crystal	symmetry	system	method	remark	result	experimental value
hcp aluminum(10-10)	P63/mmc	14.8 Å film	DFT (PBEsol)	-	surface energy 0.98 J/m2	Al (Fm-3m): mean surface energy = 0.98 J/m² (crystal-vapor)
lanthanum tantalate (LaTaO4)	Cmc21	(010) surface, 15.0 Å film	DFT (PBE)	-	surface energy 0.67 J/m2	-
GeTiO4	Pmmm	-	PW91	-	calculated band gap 1.44 eV	-
InGa2AlO6	R3	-	mBJ	-	calculated band gap 4.61 eV	-
calcium palladium arsenide (CaPd2As2)	I4/mmm	(100) surface, 6.4 Å film	r2SCAN meta-GGA	-	density of states within about 0.2 eV of the Fermi level 0.374 states/eV per atom	-
V2NbB2C	P-3m1	-	MACE-MPA-0 (machine-learned potential)	-	shear modulus (Hill average) 153.3 GPa; Young's modulus (Hill average) 389.4 GPa; elastic constant C11 464.5 GPa; elastic constant C12 173.1 GPa; elastic constant C13 206.7 GPa; elastic constant C33 436.4 GPa	-
Zn2PBr	R3m	sheet, 1 layer	r2SCAN meta-GGA	doubtful	electron affinity 3.70 eV	-
barium strontium chloride (BaSrCl4)	P4/mmm	(101) surface, 8.2 Å film	r2SCAN meta-GGA	-	calculated smallest direct gap 5.932 eV	-
hafnium zirconium tin oxide (Hf3ZrSn2O2)	C2	-	DFT (PBEsol)	doubtful: the cell and its end members may not have kept one structure	energy of mixing from Hf3Zr3O2 and Hf3Sn3O2 in the P321 structure -53.47 meV/atom	-
WMoGe2Si2(110)	P4mm	7.0 Å film	PET-OMAD-S (machine-learned potential)	-	surface energy 1.95 J/m2	-
C49 titanium disilicide	Cmcm	Hf substituting for Ti, 25% Hf	MS2	-	density of states within about 0.4 eV of the Fermi level 0.273 states/eV per atom	-
monoclinic ZrO2	P21/c	(001) surface, 5.2 Å film	DFT (PBEsol)	-	surface energy 1.32 J/m2	ZrO2 (monoclinic, P21/c): mean surface energy = 2.9 J/m² (surface enthalpy, hydrated surface, averaged over facets, calorimetry on nanoparticles)